Calculated properties

alpha-PbO2 in Pbcn, +1% uniaxial strain along [100] by PBEsol => energy relative to the unstrained cell 0.374 meV/atom, uniaxial stress, positive in tension 0.895 GPa
Pb₃SnS₄ in R3̄m, +2.4% biaxial strain parallel to (0001) by LDA => energy relative to the unstrained cell 7.853 meV/atom, mean in-plane stress, positive in tension 2.123 GPa
LaRh₂B₂O in I4/mmm, [110], [001] shear strain component = +1.5% by PET-MAD-S 1.6 (machine-learned potential) => energy relative to the unstrained cell 0.711 meV/atom, shear stress 1.226 GPa
Sb₂Se₂Te in R3m, ε = +2.4% along [11̄00], all other strain components zero by SevenNet-l3i5+D3(BJ) (machine-learned potential) => energy relative to the unstrained cell 3.436 meV/atom, uniaxial stress, positive in tension 1.594 GPa
CuHg2BS4 in I-4, +1.5% uniaxial strain along [100], other dimensions held by PET-OMat-S (machine-learned potential) => energy relative to the unstrained cell 1.335 meV/atom, uniaxial stress, positive in tension 1.421 GPa
InAl₃P₂As₂ in R3m, (0001) in-plane biaxial strain of +2%, no out-of-plane cell relaxation by PBEsol => energy relative to the unstrained cell 9.881 meV/atom, mean in-plane stress, positive in tension 3.322 GPa
LaPdGe₂Si in I4mm, (100) in-plane biaxial strain of +2%, no out-of-plane cell relaxation by HISS (remark: doubtful) => energy relative to the unstrained cell 11.39 meV/atom
PbS₂ in I4/mcm, +1.2% uniaxial deformation along [100] by LDA => energy relative to the unstrained cell 0.392 meV/atom, uniaxial stress, positive in tension 0.478 GPa
Al2PAs in R3m, +2.25% biaxial strain in the (0001) plane, other dimensions held by PET-OMat-S+D3(BJ) (machine-learned potential) => energy relative to the unstrained cell 12.89 meV/atom, mean in-plane stress, positive in tension 4.053 GPa
GaAl3SbAs3 in R3m, -3.6% uniaxial strain along [1-100], other dimensions held by PET-OMAD-S (machine-learned potential) => energy relative to the unstrained cell 11.13 meV/atom, uniaxial stress, positive in tension -4.179 GPa
Si in Ia3̄, -1.2% uniaxial deformation along [111] by r2SCAN => energy relative to the unstrained cell 1.403 meV/atom, uniaxial stress, positive in tension -2.082 GPa
Bi₂In₂S₅O in P1, (010) in-plane biaxial strain of -2.25%, no out-of-plane cell relaxation by r2SCAN => energy relative to the unstrained cell 11.94 meV/atom, mean in-plane stress, positive in tension -3.810 GPa
delafossite AgAlO₂ in R3̄m, +2.4% biaxial strain parallel to (101̄0) by LDA => energy relative to the unstrained cell 16.22 meV/atom, mean in-plane stress, positive in tension 9.985 GPa
MgBi2Te4 in R-3m, +1.2% shear strain between [0001] and [1-100] by optB86b-vdW => energy relative to the unstrained cell 0.363 meV/atom, shear stress 0.305 GPa
Na₂YBiTe₃Se in Pm, +1% biaxial strain parallel to (010) by PET-MAD-S 1.6 (machine-learned potential) => energy relative to the unstrained cell 0.994 meV/atom, mean in-plane stress, positive in tension 0.532 GPa
InTe in R3m, -1.5% biaxial strain parallel to (0001) by LDA => energy relative to the unstrained cell 3.266 meV/atom, mean in-plane stress, positive in tension -1.050 GPa
Si₂CGe in Pmm2, ε = -2.25% along [010], all other strain components zero by PET-MAD-S 1.6 (machine-learned potential) => energy relative to the unstrained cell 4.959 meV/atom, uniaxial stress, positive in tension -4.634 GPa
SiO₂ in C222₁, ε = +4.5% along [001], all other strain components zero by r2SCAN+D3(BJ) (remark: doubtful: the cell's symmetry or starting geometry may have kept it from a lower structure) => energy relative to the unstrained cell 7.145 meV/atom, uniaxial stress, positive in tension 1.286 GPa
In3Al2P3Sb2 in R3m, +2.25% shear strain between [11-20] and [0001] by LDA => energy relative to the unstrained cell 1.116 meV/atom, shear stress 0.608 GPa
Be₂SnSiAs₄ in I4̄, (110) in-plane biaxial strain of +1.6%, no out-of-plane cell relaxation by r2SCAN => energy relative to the unstrained cell 6.041 meV/atom, mean in-plane stress, positive in tension 2.834 GPa
CaZrGeO₅ in C2/c, (001) in-plane biaxial strain of +1.6%, no out-of-plane cell relaxation by PBEsol => energy relative to the unstrained cell 5.336 meV/atom, mean in-plane stress, positive in tension 3.872 GPa
InAl₂N₃ in I4̄m2, +1% biaxial strain parallel to (001) by vdW-DF-cx => energy relative to the unstrained cell 1.440 meV/atom, mean in-plane stress, positive in tension 1.967 GPa
SnPb3F4Br4 in Cm, +1.6% uniaxial strain along [010], other dimensions held by r2SCAN+rVV10 (remark: doubtful: the cells may differ in a second way, such as a distortion that only some of them made, so their differences needn't come from the stated change) => energy relative to the unstrained cell 3.810 meV/atom
AgAlS₂ in R3̄m, +1% biaxial strain parallel to (0001) by rev-vdW-DF2 => energy relative to the unstrained cell 1.523 meV/atom, mean in-plane stress, positive in tension 1.317 GPa
MgZn₂SSe₂ in I4̄m2, (100) in-plane biaxial strain of +3%, no out-of-plane cell relaxation by BEEF-vdW => energy relative to the unstrained cell 15.51 meV/atom, mean in-plane stress, positive in tension 3.364 GPa
In₄GaP₃Sb₂ in R3m, +0.8% biaxial strain parallel to (112̄0) by HSE06 => energy relative to the unstrained cell 0.938 meV/atom, mean in-plane stress, positive in tension 0.875 GPa
SnTe in R3̄m, -0.75% biaxial strain parallel to (0001) by optPBE-vdW => energy relative to the unstrained cell 0.768 meV/atom, mean in-plane stress, positive in tension -0.462 GPa
hawleyite (CdS), +1% uniaxial deformation along [001] by rVV10 => energy relative to the unstrained cell 0.174 meV/atom, uniaxial stress, positive in tension 0.243 GPa
NaLiZrSe3 in C2/m, -0.8% biaxial strain in the (001) plane by r2SCAN => energy relative to the unstrained cell 0.886 meV/atom, mean in-plane stress, positive in tension -0.800 GPa
Sn₃Si₅GeC₃ in Cm, +3% biaxial strain parallel to (001) by LDA => energy relative to the unstrained cell 23.48 meV/atom, mean in-plane stress, positive in tension 6.643 GPa
Hg₂SnSiAs₄ in I4̄, +2% biaxial strain parallel to (001) by Hartree-Fock+SOC => energy relative to the unstrained cell 6.460 meV/atom, mean in-plane stress, positive in tension 1.918 GPa
Ba₂Au₄ZnGaIn₂ in C222, +1% biaxial strain parallel to (001) by MACE-MPA-0 (machine-learned potential) => energy relative to the unstrained cell 0.833 meV/atom, mean in-plane stress, positive in tension 0.526 GPa